DFT results

| Formula | Symmetry | Case | experimental value | Theory | Remark | Result |
|---|---|---|---|---|---|---|
| YFeC | P42/mmc | La substituting for Y, 1 in 8 | - | MACE-MPA-0 (machine-learned potential) | - | substitutional energy 0.53 eV |
| B27 TiSi | - | Cd-on-Si substitution (Cd$_{\mathrm{Si}}$), substituted fraction x = 1/16 | - | PBEsol | - | near-Fermi-level density of states (DOS, window half-width ≈ 0.4 eV) 0.471 states/eV per atom |
| Mo$_3$W$_2$Ta$_3$P$_8$ | Pm | - | - | r²SCAN | - | near-Fermi-level density of states (DOS, window half-width ≈ 0.4 eV) 0.384 states/eV per atom |
| RhPd8 | I4/mmm | - | - | r²SCAN | - | calculated band gap 0.00 eV |
| Ga$_2$NAs | R3m | neutral N-site vacancy (V$_{\mathrm{N}}$), calculated in a cell of 28 atoms | - | r²SCAN | doubtful | near-Fermi-level density of states (DOS, window half-width ≈ 0.4 eV) 0.153 states/eV per atom |
| Al$_3$CuNi | R3m | (11$\bar{2}$0) surface, 5.5 Å thick | - | r²SCAN+rVV10 | - | work function Φ 4.44 eV |
| WPt8 | I4/mmm | Pd substituting for Pt (next to 10 Pt and 2 W), 1 in 24 | - | SevenNet-l3i5 (machine-learned potential) | - | substitutional energy -0.04 eV |
| Y2Si2O7 | P21/m | - | - | GAM | - | calculated largest spacing between adjacent energy levels near the Fermi level 5.426 eV; calculated HOMO-LUMO gap 5.426 eV |
| hexagonal HfB$_2$ | - | Al-on-Hf substitution (Al$_{\mathrm{Hf}}$), with 25% aluminum | - | OFR2 | - | near-Fermi-level density of states (DOS, window half-width ≈ 0.4 eV) 0.114 states/eV per atom |
| Fe$_6$GeSi | P4/mmm | - | - | r²SCAN | - | near-Fermi-level density of states (DOS, window half-width ≈ 0.4 eV) 0.472 states/eV per atom; spin polarization near E$_F$ -6.71 %; largest on-site spin moment 2.716 μB |
| Zn$_2$AuBaSi | I4mm | (100) surface, 8.8 Å thick | - | r²SCAN+SOC | - | work function Φ 3.46 eV |
| NbTi$_2$Ge$_6$ | C222 | (001) surface, 6.7 Å thick | - | PET-OMAD-S (machine-learned potential) | - | γ$_{surf}$ 1.57 J/m² |
| Cr$_2$Se$_2$ClI | Pmm2 | S-on-I substitution (S$_{\mathrm{I}}$), substituted fraction x = 1/4 | - | LDA | doubtful: it includes the strain energy of another functional's geometry | substitutional energy 0.58 eV |
| BiYO$_2$F$_2$ | P$\bar{4}$m2 | neutral Y on the Bi site (Y$_{\mathrm{Bi}}$), 24-atom supercell, referenced to the pure elements | - | BLYP | doubtful: it includes the strain energy of another functional's geometry | formation energy -7.24 eV |
| PdNa$_2$H$_4$ | I4/mmm | neutral Na-site vacancy (V$_{\mathrm{Na}}$), calculated in a cell of 28 atoms | - | LDA | - | net spin magnetic moment per cell 0.998 μB; largest on-site spin moment 0.130 μB |
| MoTi$_3$N$_2$ | C2/m | - | - | PBEsol | - | near-Fermi-level density of states (DOS, window half-width ≈ 0.4 eV) 0.619 states/eV per atom; Voigt–Reuss–Hill shear modulus 92.96 GPa; VRH-averaged elastic modulus E 242.9 GPa; Poisson's ratio (Voigt–Reuss–Hill average) 0.307; longitudinal wave velocity of the polycrystalline aggregate 7.386 km s⁻¹; transverse elastic wave velocity in the polycrystal 3.900 km s⁻¹ |
| In$_2$Sc$_4$O | I4/mmm | (001) surface, 22.6 Å thick | - | PBEsol | - | near-Fermi-level density of states (DOS, window half-width ≈ 0.2 eV) 0.511 states/eV per atom |
| ramsdellite TiO$_2$ | Pnma | - | TiO2 (TiO2(B)): band gap = 3.0 eV (n-type) | HISS | - | calculated largest spacing between adjacent energy levels near the Fermi level 4.905 eV; calculated HOMO-LUMO gap 4.905 eV |
| L12 Rh$_3$Ta | - | (111) surface, 11.1 Å thick | - | HSE06 | - | near-Fermi-level density of states (DOS, window half-width ≈ 0.2 eV) 0.631 states/eV per atom |
| HfMg$_2$GeO$_6$ | R3 | - | - | WC | doubtful: it includes the strain energy of another functional's geometry | formation energy referenced to the R$\bar{3}$ phases of MgGeO$_3$ and MgHfO$_3$ 32.64 meV atom⁻¹ |
| Nb2CN | Imm2 | - | - | PBEsol | doubtful: it relaxed to a cell whose proportions differ from the given one's by over 8% | V/N 10.9 Å³ per atom |
| UMnO4 | Imma | neutral Mn vacancy, 24-atom cell | - | PBEsol | - | reflectance at 589 nm 27.36 %; index of refraction at 589 nm 2.999; extinction coefficient at 589 nm 0.723; index of refraction at 193 nm 1.735; extinction coefficient at 193 nm 1.189 |
| NbTiPb$_2$O$_6$ | Fm$\bar{3}$m | In-on-Pb substitution (In$_{\mathrm{Pb}}$), substituted fraction x = 1/8 | - | HISS | doubtful | near-Fermi-level density of states (DOS, window half-width ≈ 0.4 eV) 0.179 states/eV per atom |
| InBaP | Pnma | (100) surface, 15.2 Å thick | - | r²SCAN+SOC | doubtful: it includes the strain energy of another functional's geometry | γ$_{surf}$ 0.81 J/m² |